{"formula": "Zr2Si", "sg": "I4/mcm", "case": "neutral Si vacancy, Si-rich", "xc": "DFT-r2SCAN", "formation energy E_f [eV]": 3.63}
{"formula": "tetragonal zirconium silicate (ZrSiO₄)", "sg": "I4₁/amd, no. 141", "case": "nitrogen-on-oxygen substitution neighboring a nitrogen-on-oxygen substitution", "xc": "DFT-HSE06", "association energy for Fermi energy at mid-gap (energy released on pairing) [eV]": -0.08, "association energy for Fermi level at the host's own trapped electron's level (energy released on pairing) [eV]": -0.34, "association energy for neutral pair from neutral constituents (energy released on pairing) [eV]": 1.42}
{"formula": "beta-tin tungstate", "case": "(100)-oriented surface, outermost layer O, subsurface O", "xc": "DFT-r2SCAN", "surface energy per unit area [J m-2]": 0.28}
{"formula": "orthorhombic Sb₄O₄(SO₄)(OH)₂", "sg": "Pca2₁, no. 29", "case": "oxygen vacancy, 4a (0.12, 0.49, 0.59)", "xc": "DFT-HSE06", "remark": "further charges may be stable", "(0/2+) defect level above the top of the valence band [eV]": 2.24, "(0/2+) defect level below the bottom of the conduction band [eV]": 2.41, "(2-/0) defect level above the top of the valence band [eV]": 3.06, "(2-/0) defect level below the bottom of the conduction band [eV]": 1.58}